Simulation summary

When the reaction C2H4(g) → C2H4* (addition to dangling bonds; one C atom bonds to each site) at the two atoms of one dimer (bare Ge and bare Ge) on Cl/Ge(001)-(2×1), Cl-covered everywhere but the reaction site (2.56 nm² cell) is calculated with transition-state theory on HSE06-D3(BJ)//r2SCAN+rVV10 (remark: r2SCAN+rVV10 missed its lab check on barriers), the common logarithm of the rate constant in s⁻¹ for the adsorbed reactant to cross the barrier at 300 °C is 9.4, the common logarithm of the rate constant in s⁻¹ for the adsorbed reactant to cross the barrier at 400 °C is 9.9 and the common logarithm of the rate constant in s⁻¹ for the adsorbed reactant to cross the barrier at 500 °C is 10.2.
We ran transition-state theory on HSE06-D3(BJ)//r2SCAN+rVV10 on the reaction O-AlMe2* + H2O2 → O-AlMe(OMe)* + H2O (oxidant's insertion; following O-H* + AlMe3 → O-AlMe2* + CH4; the grafted Al is bonded to one O and one OH of the surface) on (101)-oriented alpha-cristobalite SiO2 with a silanol number of 4.9 OH/nm2 (all single silanols) (1.63 nm² cell) (remark: not checked against measurements; a lower path may exist) and found that its lg(k/s⁻¹) for passage over the barrier from the adsorbed state at 300 °C is 5.7 and its lg(k/s⁻¹) for passage over the barrier from the adsorbed state at 400 °C is 7.0.
We ran transition-state theory on ωB97M-V//r2SCAN+rVV10 on the reaction N-H* + Ni(acac)2 → N-Ni(acac)* + Hacac (first ligand exchange) on β-Si3N4(0001) with 6.0 NH2 and 6.0 NH per nm² (1.50 nm² cell) (remark: r2SCAN+rVV10 missed its lab check on barriers; a spin crossing wasn't calculated; the products lie above the transition state) and found that its common logarithm of the rate constant in s⁻¹ for the adsorbed reactant to cross the barrier at 100 °C is -11.7, its common logarithm of the rate constant in s⁻¹ for the adsorbed reactant to cross the barrier at 200 °C is -6.5, its common logarithm of the rate constant in s⁻¹ for the adsorbed reactant to cross the barrier at 300 °C is -3.1 and its common logarithm of the rate constant in s⁻¹ for the adsorbed reactant to cross the barrier at 400 °C is -0.7.